crystal, space group, system, theory, remark, result
orthorhombic AlCuTi2, Pmmm, biaxially strained by -1.5% in the (001) plane, optB88-vdW, -, "near-Fermi-level density of states (DOS, window half-width ≈ 0.2 eV) 0.945 states/eV per atom; E(ε) − E(0) 4.886 meV per atom; mean in-plane stress σ∥ (positive = tensile) -3.154 GPa"
tetragonal Ni2RhW, I4/mmm, -, DFT-PBEsol, -, "near-Fermi-level density of states (DOS, window half-width ≈ 0.2 eV) 0.705 states/eV per atom; mean Fermi velocity ⟨vF⟩ 3.266 10⁵ m/s"
D019 Ir3Mo, -, -, DFT-PBEsol, doubtful, "near-Fermi-level density of states (DOS, window half-width ≈ 0.2 eV) 0.653 states/eV per atom"
tetragonal Ru2TaZr, P4/mmm, -, DFT (LDA), -, "near-Fermi-level density of states (DOS, window half-width ≈ 0.2 eV) 0.820 states/eV per atom; mean Fermi velocity ⟨vF⟩ 3.421 10⁵ m/s"
rhombohedral copper fluorosilicate, R-3, -, WC, -, "near-Fermi-level density of states (DOS, window half-width ≈ 0.2 eV) 0.674 states/eV per atom; spin polarization near EF -100 %; maximum atom-resolved spin moment 0.744 μB"
Al2Zr2TeSe, P4mm, +2% biaxial strain in the (110) plane, OFR2, -, "near-Fermi-level density of states (DOS, window half-width ≈ 0.2 eV) 0.678 states/eV per atom; E(ε) − E(0) 4.244 meV per atom; mean in-plane stress σ∥ (positive = tensile) 1.613 GPa"
tetragonal ZrFeMnGe2, I-4m2, biaxially strained by +2% in the (110) plane, DFT-PBEsol, -, "near-Fermi-level density of states (DOS, window half-width ≈ 0.2 eV) 0.679 states/eV per atom; spin polarization near EF -23.81 %; maximum atom-resolved spin moment 2.397 μB; E(ε) − E(0) 10.57 meV per atom; mean in-plane stress σ∥ (positive = tensile) 5.652 GPa"
WMoCo3Al3, Pmm2, -, DFT-HSE06, -, "near-Fermi-level density of states (DOS, window half-width ≈ 0.2 eV) 0.217 states/eV per atom; spin polarization near EF 22.50 %; maximum atom-resolved spin moment 2.071 μB"
hexagonal Pd2Ge3, P63/mmc, -, DFT (LDA), -, "near-Fermi-level density of states (DOS, window half-width ≈ 0.2 eV) 0.355 states/eV per atom"
Cr3Si-type Nb3Si, -, biaxially strained by +1.2% in the (111) plane, DFT (LDA), -, "near-Fermi-level density of states (DOS, window half-width ≈ 0.2 eV) 1.298 states/eV per atom; E(ε) − E(0) 4.156 meV per atom; mean in-plane stress σ∥ (positive = tensile) 3.404 GPa"
TiZrSe2Te2, C2/m, on the lattice of HfZrSe2Te2, optB88-vdW, -, "near-Fermi-level density of states (DOS, window half-width ≈ 0.2 eV) 0.282 states/eV per atom"
tetragonal Fe2MnTa3, P4/mmm, -, LDA (VWN), doubtful, "near-Fermi-level density of states (DOS, window half-width ≈ 0.2 eV) 0.679 states/eV per atom; maximum atom-resolved spin moment 0.942 μB"
monoclinic Bi3S4, C2/m, -, DFT-HSE06, -, "near-Fermi-level density of states (DOS, window half-width ≈ 0.2 eV) 0.202 states/eV per atom"
tetragonal ZnAg2Mg, P4/mmm, -, HISS, -, "near-Fermi-level density of states (DOS, window half-width ≈ 0.2 eV) 0.241 states/eV per atom"
trigonal CuAg8, P-3m1, -, DFT-PBEsol, -, "near-Fermi-level density of states (DOS, window half-width ≈ 0.2 eV) 0.267 states/eV per atom"
A15 SnTa3, -, -, vdW-DF3-opt1, -, "near-Fermi-level density of states (DOS, window half-width ≈ 0.2 eV) 1.186 states/eV per atom"
NbW4V5, P4/mmm, -, DFT-PBEsol, doubtful, "near-Fermi-level density of states (DOS, window half-width ≈ 0.2 eV) 0.977 states/eV per atom"
tetragonal Al3RuFe2, P4/mmm, -, PBEsol+SOC, -, "near-Fermi-level density of states (DOS, window half-width ≈ 0.2 eV) 0.860 states/eV per atom; maximum atom-resolved spin moment 1.475 μB; max. abs. orbital moment on a single atom 0.038 μB"
trigonal Ga2CdAu2La, P-3m1, -, SCAN, -, "near-Fermi-level density of states (DOS, window half-width ≈ 0.2 eV) 0.457 states/eV per atom"
fluorite-type Sn2Pt, -, +2.25% [110]/[001] shear strain, DFT-r2SCAN, -, "near-Fermi-level density of states (DOS, window half-width ≈ 0.2 eV) 0.317 states/eV per atom; mean Fermi velocity ⟨vF⟩ 9.237 10⁵ m/s; E(ε) − E(0) 0.931 meV per atom; shear stress 0.577 GPa"
AuGa4Sb, R-3m, on the lattice of AuSn4Sb, DFT-HSE06, -, "near-Fermi-level density of states (DOS, window half-width ≈ 0.2 eV) 0.432 states/eV per atom"
CoInGe, P4/nmm, -, DFT-PBEsol, -, "near-Fermi-level density of states (DOS, window half-width ≈ 0.2 eV) 0.423 states/eV per atom; spin polarization near EF 6.61 %; maximum atom-resolved spin moment 0.603 μB; spin-orbit-induced magnetic anisotropy energy (positive for an easy axis) 0.041 meV per atom; magnetocrystalline anisotropy energy density (positive for an easy axis) 0.401 MJ/m³; element-resolved orbital moment for the most magnetic element 0.044 μB"
cubic Pt6ZnMg, Fm-3m, -, HISS, -, "near-Fermi-level density of states (DOS, window half-width ≈ 0.2 eV) 0.626 states/eV per atom"
orthorhombic InPd, Cmcm, -, DFT-PBEsol, -, "near-Fermi-level density of states (DOS, window half-width ≈ 0.2 eV) 0.344 states/eV per atom; G_VRH 17.17 GPa; aggregate Young's modulus Y (VRH) 48.89 GPa; Voigt-Reuss-Hill Poisson ratio ν_VRH 0.424; isotropic aggregate VP 3.747 km s⁻¹; transverse wave speed cT in a polycrystalline solid 1.362 km s⁻¹"
CdY, Pm-3m, on the lattice of ZnY, DFT-r2SCAN, -, "near-Fermi-level density of states (DOS, window half-width ≈ 0.2 eV) 0.942 states/eV per atom; mean Fermi velocity ⟨vF⟩ 3.596 10⁵ m/s; G_VRH 38.91 GPa; aggregate Young's modulus Y (VRH) 104.1 GPa; single-crystal elastic constant C11 129.4 GPa; single-crystal elastic constant C12 95.94 GPa"
tetragonal Zn4LaBa3, P4/mmm, -, AM05, -, "near-Fermi-level density of states (DOS, window half-width ≈ 0.2 eV) 0.796 states/eV per atom"
Sc5Ag4Tl, P4/mmm, -, DFT (LDA), "doubtful: the average over energy may be far from the value at the Fermi level itself, and can even change the other way", "near-Fermi-level density of states (DOS, window half-width ≈ 0.2 eV) 0.918 states/eV per atom"
tetragonal Ga2Co4FeMn, P4/mmm, -, HISS, -, "near-Fermi-level density of states (DOS, window half-width ≈ 0.2 eV) 0.421 states/eV per atom; spin polarization near EF -46.19 %; maximum atom-resolved spin moment 3.759 μB"
GdNiO2, P4/mmm, -, DFT-r2SCAN, -, "near-Fermi-level density of states (DOS, window half-width ≈ 0.2 eV) 0.119 states/eV per atom; spin polarization near EF 71.89 %; maximum atom-resolved spin moment 6.757 μB"
tetragonal InAg3Y4, P4/mmm, -, DFT-PBEsol, -, "near-Fermi-level density of states (DOS, window half-width ≈ 0.2 eV) 0.781 states/eV per atom"
cubic chromium metal, Im-3m, "+1% (001) biaxial strain, out-of-plane dimension fixed", TPSS, -, "near-Fermi-level density of states (DOS, window half-width ≈ 0.2 eV) 0.694 states/eV per atom; mean Fermi velocity ⟨vF⟩ 5.273 10⁵ m/s; E(ε) − E(0) 4.524 meV per atom; mean in-plane stress σ∥ (positive = tensile) 6.490 GPa"
TaCoNi2, Amm2, +3% biaxial strain in the (001) plane, DFT-r2SCAN, -, "near-Fermi-level density of states (DOS, window half-width ≈ 0.2 eV) 0.448 states/eV per atom; E(ε) − E(0) 27.68 meV per atom; mean in-plane stress σ∥ (positive = tensile) 11.90 GPa"